Task: estimate the SevenNet-l3i5 (machine-learned potential) result for Ti2Co2Cu2GaAl [P-4m2] (remark: doubtful: it relaxed to a cell whose proportions differ from the given one's by over 8%).
Answer: formation energy per atom -0.4 eV per atom

Q: What does HSE12s give for tetragonal InZn2Sb2 [No. 139] (-2.4% biaxial strain in the (110) plane)?
A: The density of electronic states g(E) within roughly 0.2 eV on either side of the Fermi level is 0.316 states/eV per atom, the total energy per atom referenced to zero strain is 4.672 meV atom⁻¹ and the mean biaxial stress (tension positive) is -1.046 GPa.